palmierite (K2PbS2O8), p-type carriers | r2SCAN with spin–orbit coupling | thermopower S with 1e+18 carriers/cm³ at room temperature 730 uV/K | thermopower S with 1e+19 carriers/cm³ at room temperature 532 uV/K | thermopower S with 1e+20 carriers/cm³ at room temperature 333 uV/K | thermopower S with 1e+21 carriers/cm³ at room temperature 137 uV/K
AlInZn3O6 (space group R3m), p-type carriers | HSE06 with spin–orbit coupling | thermopower S with 1e+18 carriers/cm³ at room temperature 637 uV/K | thermopower S with 1e+19 carriers/cm³ at room temperature 439 uV/K | thermopower S with 1e+20 carriers/cm³ at room temperature 241 uV/K | thermopower S with 1e+21 carriers/cm³ at room temperature 58 uV/K
NbPd2 (space group Immm), at 300 K | DFT-r2SCAN (remark: metallic, and in good metals electrons carry most of the heat; the lattice part leaves out scattering by electrons, so may be too high) | κel at room temperature from the Wiedemann–Franz relation 59 W m-1 K-1 | lattice thermal conductivity κL 13 W m-1 K-1 | isotopically pure lattice thermal conductivity 13 W m-1 K-1 | phonon thermal conductivity for a grain size of 100 nm 9.9 W m-1 K-1 | thermal diffusivity of the lattice 5.0 mm²/s | constant-volume heat capacity 2.54 MJ/(m³ K) | anharmonic linewidth/frequency (heat-capacity-weighted, %) 0.73
T-YTaO4 (space group I41/a), holes | r2SCAN with spin–orbit coupling | thermopower S with 1e+18 carriers/cm³ at 600 K 809 uV/K | thermopower S with 1e+19 carriers/cm³ at 600 K 611 uV/K | thermopower S with 1e+20 carriers/cm³ at 600 K 413 uV/K | thermopower S with 1e+21 carriers/cm³ at 600 K 217 uV/K